TiO₂:Nd (rutile, 2 Nd_Ti + 1 V_O in 12 f.u.), minimum-energy configuration among those examined, symmetry P1, at zero applied stress | r2SCAN+rVV10 (remark: not checked against measurements; the rutile cell is partly reconstructed; the rutile cell can't hold a distortion that may lower it; 4f levels left out) | calculated band-gap energy 2.75 eV
gas-phase ion-pair formation e⁻ + InH2(SiMe3) → InH(SiMe3)⁺ + H⁻ + e⁻ | ωB97M-V//ωB97X-D3(BJ) (remark: not checked against measurements) | thermochemical threshold at 0 K 7.89 eV
WC (P-6m2), free-standing 2.41 nm thick (0001) film, 17 atomic layers, both faces W-terminated, 300 K, current along [11-20] | RPBE on rescaled r2SCAN geometries (remark: not checked against measurements) | ballistic conductance normalised to width 10.1 G₀/nm | ballistic Landauer conductance per cross-sectional area G/A 0.323 ×10¹⁵ S/m² | (G_bal/A)/(G_bal/A)_bulk 1.17 | electrical conductivity normalized to the bulk value for the same constant relaxation time 1.16
cubic nickel disilicide (No. 225), shear displacement by [100] across the (001) plane, interlayer gap 1.31 Å at the cut, equibiaxial tensile strain of 2% within the slip plane | LDA on r2SCAN geometries (remark: not checked against measurements) | γus (normal and lateral relaxation) 1395 mJ/m²